DFT results

We ran GFN1-xTB (tight binding) on orthorhombic Si3Ge2Sn (Imm2, #44) (+1.2% biaxial strain in the (001) plane) and found that its strain energy E_s is 2.166 meV per atom and its average in-plane stress (tensile positive) is 1.165 GPa. We ran PET-MAD-S 1.6 (machine-learned potential) on orthorhombic K2Zn3P2Br2 (Ima2, #46) (+3% shear strain between [001] and [100]) (remark: doubtful) and found that its strain energy E_s is -2.089 meV per atom and its shear stress component is -0.162 GPa.